Calculated properties

Task: estimate the optB88-vdW//rev-vdW-DF2 result for the reaction Ir(acac)3* + O* → Ir(acac)2* + CH3C(O)2CHC(CH3)O* on Ir(211) (acac: acetylacetonate) (remark: the same calculation in rev-vdW-DF2 missed its lab check; the path may rise further; only an estimate, as no saddle converged; further bonds break past the saddle).
Answer: activation energy E_a (reference: reactants adsorbed separately) 2.32 eV

Q: What does rev-vdW-DF2 give for MeCHO adsorbed on bare Cu(111) (not dissociated, surface concentration 1.14E14 cm-2) (remark: the same calculation in r2SCAN+rVV10 missed its lab check)?
A: The adsorption energy E_ads (negative = exothermic) is -0.36 eV.

Task: estimate the LAK on r2SCAN geometries result for an O atom (neighbours Ga at 1.86 Å (which has 4 O), Zn at 1.93 Å (4 O), In at 2.11 Å (4 O); 2.98 Å from the defect) at an O vacancy (charge +1; the missing O was bonded to 1 In and 2 Ga; nearest metals Ga at 1.8 Å, In at 1.9 Å, Ga at 2.8 Å, Ga at 3.2 Å and Ga at 3.6 Å) in amorphous In-Ga-Zn-O (In:Ga:Zn = 2:3:1) (remark: not checked against measurements; a learned potential made the glass; this form is never the stable one in HSE06).
Answer: ¹⁷O isotropic hyperfine coupling constant -49.5 MHz, principal ¹⁷O hyperfine coupling constant of smallest magnitude -37.9 MHz, ¹⁷O hyperfine coupling A_yy (intermediate-magnitude principal value) -38.4 MHz and principal ¹⁷O hyperfine coupling constant of largest magnitude -72.2 MHz

Q: What does HSE give for substitutional F at the O site in a-InGaZnO with In:Ga:Zn = 5:1:6 (E_F = E_C, relative to ½F₂ and ½O₂, O site with Zn neighbors at 1.91, 1.93, 1.94 and 1.98 Å in the pristine host) (remark: a learned potential made the glass; not checked against measurements; one site in one model)?
A: The ΔE_f (charge +1) is -1.01 eV.

Q: What does r²SCAN give for a Ga atom (bonded to 4 O; 3.64 Å from the defect) at an O vacancy holding one H (charge +1; as H on metal; the missing O was bonded to 3 Ga; nearest metals Ga at 1.7 Å, Ga at 2.0 Å, Ga at 2.2 Å, Ga at 3.5 Å and Ga at 3.5 Å) in amorphous In-Ga-Zn oxide (In:Ga:Zn = 1:3:2) (remark: not checked against measurements; a learned potential made the glass; without the cell's charged background, about 0.2 eV higher per unit of positive charge; with the core hole its sign may differ)?
A: The initial-state Ga 1s core-level binding energy shift relative to the Ga average in the defect-free film is -0.30 eV and the Ga 1s binding energy shift without final-state effects, relative to the same atom in the absence of the defect is 0.08 eV.

Q: What does r²SCAN give for interstitial P in wurtzite ZnO (space group P63mc) (remark: the guest may have taken a host atom's site)?
A: The Bader charge of the P atom in charge state +5 is 3.88 e and the Bader charge of the P atom in charge state +4 is 3.87 e.

Q: What does r2SCAN-D4//ωB97X-D3(BJ) give for the gas-phase dissociative ionization e⁻ + Fe(O2CH) → Fe + O2CH⁺ (rearranged) + 2 e⁻ (remark: not checked against measurements; a ground state's spin is unsure)?
A: The thermodynamic threshold energy at 0 K is 11.62 eV.

Task: estimate the optB88-vdW//rev-vdW-DF2 result for AlH2(CH3) adsorbed on Al/Ir-terminated IrAl(110) (remark: the same calculation in rev-vdW-DF2 missed its lab check on binding energies; a bond is so stretched that an adsorbate may be little more than its pieces).
Answer: adsorption Gibbs free energy ΔG_ads(T, p) at T = 200 °C and p = 10 Pa, harmonic approximation -2.33 eV, adsorption Gibbs free energy ΔG_ads(T, p) at T = 300 °C and p = 10 Pa, harmonic approximation -2.08 eV and adsorption Gibbs free energy ΔG_ads(T, p) at T = 400 °C and p = 10 Pa, harmonic approximation -1.83 eV

Task: estimate the r²SCAN result for a Ga atom (neighbours O at 1.87, 1.87, 1.90, 1.92 and 2.17 Å; nearest metal Zn at 3.08 Å; 4.19 Å from the defect) at an O vacancy (charge +1; the missing O was bonded to 3 Ga; nearest metals Ga at 1.7 Å, Ga at 2.7 Å, Ga at 3.2 Å, Zn at 3.3 Å and Zn at 3.4 Å) in amorphous In-Ga-Zn-O (In:Ga:Zn = 1:2:1) (remark: not checked against measurements; a learned potential made the glass; this method's Ga and In couplings were 30 to 70% too small in two measured radicals; the isotropic part lacks core polarization; this form is never the stable one in HSE06).
Answer: ⁶⁹Ga Fermi-contact hyperfine constant 66.4 MHz, ⁶⁹Ga hyperfine tensor eigenvalue closest to zero 65.2 MHz, intermediate-magnitude principal value of the ⁶⁹Ga hyperfine tensor 66.0 MHz and principal value of A(⁶⁹Ga) with the largest magnitude 68.2 MHz

Q: What does RPBE on rescaled PBEsol geometries give for the close-packed step with a triangular microfacet (type B) between (111) terraces of Rh (space group Fm3̄m) (no reconstruction, monolayer-high, from the (553) vicinal surface with 10.0 Å wide terraces) (remark: such dipoles came out smaller than the few measured ones)?
A: The dipole moment per step-edge period μ_step (positive for a work function decrease) is 0.187 D.

Q: What does transition-state theory on ωB97M-V//r2SCAN+rVV10 give for (cyclopentadienyl)tris(dimethylamido)hafnium adsorbed on a full inhibitor layer of 1,3-dimethylimidazol-2-ylidene (bound by IMe + H* → C5H9N2*; 0.7 per nm²) on amorphous SiO2 with 4.1 OH per nm² (1.45 nm² cell, gas at 10 Pa) (remark: not checked against measurements; one patch of a glass that a learned potential made; the slab has a lower form; with estimated vibrations)?
A: The log10 θ_mol,eq (fractional, non-reactive) at 250 °C is -8.7.

Task: estimate the HSE06 (partly with r2SCAN force constants) + T-matrix and Boltzmann transport result for Mg on In's site in zinc-blende InAs (space group F-43m) (charge -1, no free-carrier scattering) (remark: the same calculation in r2SCAN missed its lab check on dopants that give free carriers; the defect's scattering is probably a little low; the change in the bonds probably reaches beyond the atoms calculated).
Answer: phononic thermal conductivity at 300 K with 1 × 10¹⁷ defects per cubic centimeter 27.2 W/(m K), κ_L at 300 K with 1 × 10¹⁸ defects/cm³ 27.1 W/(m K), lattice heat conductivity for 1 × 10¹⁹ defects per cubic centimeter at 300 K 26.0 W/(m K), lattice thermal conductivity at 300 K for a defect concentration of 1 × 10²⁰ cm⁻³ 19.6 W/(m K) and lattice thermal conductivity at 300 K for a defect concentration of 1 × 10²¹ cm⁻³ 9.13 W/(m K)